formula	system	method	remark	result
clean Cu(111)	reaction SiH4 → SiH3* + H*, 0.88 nm² slab cell, gas phase at 10 Pa	transition-state theory on rev-vdW-DF2//r2SCAN+rVV10	this method missed its lab check on sticking probabilities; assumes that the H is carried off; the saddle may be that of another motion	log10 of the net rate per site in s⁻¹, ignoring competing reactions (150 °C) 4.3; log10 of the net rate per site in s⁻¹, ignoring competing reactions (250 °C) 3.9; log10 of the net rate per site in s⁻¹, ignoring competing reactions (350 °C) 3.7; log10 of the net rate per site in s⁻¹, ignoring competing reactions (450 °C) 3.5
Ag at the coherent Cu(111)–2 ML h-BN interface	one impurity atom per 0.66 nm², near-coincidence match of 1:1 surface cells, in-plane rotation 0°, misfit accommodated by straining BN 0.7% and 0.7%	r2SCAN+rVV10	not checked against measurements; an idealized interface, with no sites tried inside the BN	free-surface segregation energy from a substitutional site in bulk Cu (negative if bound) (solute on the Cu fracture surface) -0.58 eV
amorphous InGaZnO4	O atom (bonded to 3 In and 1 Ga; 2.78 Å from the defect) at interstitial H (charge +1; as a hydroxyl; nearest metals In at 2.6 Å, In at 2.6 Å, In at 2.8 Å, Ga at 3.3 Å and In at 3.3 Å)	r2SCAN	such values missed their lab check; a learned potential made the glass	quadrupole coupling C_Q of ¹⁷O 1.99 MHz; field-gradient asymmetry η 0.17
clean Ge(001)-2×1	band of the Si-H stretch of SiH3 bonded to Si (the lower in wavenumber of 2 such; one mode per cell) at the reacting site after the step Si2H6(g) → Si2H5* + H* (at neighbouring atoms of two dimers in one row (bare Ge and bare Ge)), 2.6 nm² cell	rev-vdW-DF2	not checked against measurements; the product may have lower forms	infrared intensity (per cell, field normal to the surface) 12 km/mol
intermediate in the aqueous cleavage of the Si-Si bond of SiF-Si under the dimer of a nine-atom cage cut from Si(100) and capped with H (a cluster model of silicon) by HF	3 further explicit waters, etchant at 1 mol/L, associative path; at this point: adduct	ωB97M-V/SMD//B3LYP-D4	-	Si-Si Wiberg bond order (bond to the leaving group) 0.82; intrinsic atomic orbital charge on the central Si 0.79 e; intrinsic atomic orbital charge on the leaving Si 0.08 e
gas-phase reaction Te(SH)2 → Te(SH) + SH	-	a collision-limit estimate on ωB97M-V//PBE0-D3(BJ)	not checked against measurements	log10 of an upper bound on the high-pressure rate constant in s⁻¹ (200 °C) -6.1; log10 of an upper bound on the high-pressure rate constant in s⁻¹ (300 °C) -2.1; log10 of an upper bound on the high-pressure rate constant in s⁻¹ (400 °C) 0.8
a-HfO2 (6.7 OH/nm²)	reaction O-H* + MoF6 → O-MoF5* + HF (with that O pulled off the surface), 1.19 nm² slab cell, gas phase at 10 Pa	transition-state theory on HSE06-D3(BJ)//r2SCAN+rVV10	not checked against measurements; one patch of a glass that a learned potential made; other bonds change too; with estimated vibrations	Arrhenius activation energy of desorption of the gaseous product (250 °C) 0.65 eV; log10 of the rate constant of desorption of the gaseous product in s⁻¹ (250 °C) 10.8
Si(100)-(2×1), with one H on each dimer atom	etch step (*Si)2(*SiH)SiH + HCl(g) → (*Si)2SiHCl + *SiH2 (HCl breaking the Si-Si dimer bond; doped with As; As in place of a subsurface Si, two bonds from the site), 1.18 nm² cell	r2SCAN+rVV10	this method missed its lab check on barriers; a state is metallic, and so sensitive to the k-mesh; for very heavy doping, and the dopant's effect is uncertain by about 0.1 eV	activation barrier (from the adsorbed state) 1.20 eV; transition-state energy (relative to the separated reactants) 1.05 eV; reverse barrier 1.88 eV; overall barrier (largest rise from any state to a later one) 1.20 eV
β-gallium(III) oxide	sodium substitutional on gallium (NaGa), 4i Wyckoff site, 6 O neighbours, mean distance 1.99 Å	HSE06	the host's gap may be too narrow	transition level above valence band (+3/+1) 0.35 eV; transition level below conduction band (+3/+1) 3.88 eV; transition level above valence band (+1/-1) 0.75 eV; transition level below conduction band (+1/-1) 3.47 eV; transition level above valence band (-1/-2) 1.45 eV; transition level below conduction band (-1/-2) 2.78 eV
amorphous InGaZnO_x (In/Ga/Zn molar ratio 1/1/2)	O atom (neighbours In at 2.14 Å (which has 4 O), In at 2.28 Å (6 O), In at 2.32 Å (5 O), In at 2.32 Å (6 O); 2.75 Å from the defect) at an O vacancy (charge +1; the missing O was bonded to 2 In and 2 Zn; nearest metals Zn at 2.0 Å, In at 2.1 Å, In at 2.3 Å, Zn at 2.5 Å and In at 3.2 Å)	LAK on r2SCAN geometries	a learned potential made the glass; this form is never the stable one in HSE06	net s spin on the atom (in its PAW sphere) 0.006 electrons; net p spin on the atom (in its PAW sphere) 0.043 electrons
the gas-phase ion-pair formation e⁻ + InH(NH2)2 → InH(NH2)⁺ + NH2⁻ + e⁻	-	CCSD(T)//ωB97X-D3(BJ)	not checked against measurements; a structure keeps a stray imaginary mode	thermochemical threshold energy at 0 K 9.14 eV
GaN (wurtzite), Zn content 12.5% and Hf content 12.5% of cation sites	zero stress, single Ga36Zn6Hf6N48 SQS, homogeneous polarization switching via the nonpolar h-BN-like phase	HSE06 on r2SCAN+rVV10 geometries	not checked against measurements	switching barrier 314.0 meV per formula unit
gaseous RuF2Cl	name: chlorodifluororuthenium	CCSD(T)//ωB97X-D3(BJ)	not checked against measurements	vertical ionization energy 10.35 eV; vertical electron affinity 2.75 eV; adiabatic electron affinity 3.26 eV; anion vertical detachment energy 4.03 eV
hcp Ru(0001) / Mo-terminated A15 Mo3Si(001) junction	listed bottom to top, common cell with 15:4 surface unit cells, peak strain 1.1%, successive crystals' close-packed directions rotated 14°	r2SCAN	this method missed its lab check; an idealized interface	work of adhesion (between the lower Ru and the upper Mo3Si) 5.04 J/m²
intralayer N interstitial in free-standing monolayer 1T-SnSe2	-	r2SCAN+rVV10	the same atoms are lower as another defect; not checked against measurements	binding energy of the free neutral atom to the sheet (positive if bound) 2.51 eV
amorphous InGaZnO_x (In/Ga/Zn molar ratio 2/1/3)	In atom (neighbours O at 2.13, 2.14, 2.21 and 2.23 Å; nearest metal Zn at 3.04 Å; 2.05 Å from the defect) with the most spin in its sphere at an O vacancy (charge +1; the missing O was bonded to 2 In and 2 Zn; nearest metals Zn at 2.0 Å, In at 2.0 Å, In at 2.4 Å, Zn at 2.8 Å and In at 3.4 Å)	r2SCAN	not checked against measurements; a learned potential made the glass; it may ionize in a larger cell; this method's Ga and In couplings were 30 to 70% too small in two measured radicals; the isotropic part lacks core polarization; this form is never the stable one in HSE06	isotropic ¹¹⁵In hyperfine coupling 4099 MHz; principal ¹¹⁵In hyperfine value (smallest in size) 4033 MHz; principal ¹¹⁵In hyperfine value (middle in size) 4035 MHz; principal ¹¹⁵In hyperfine value (largest in size) 4229 MHz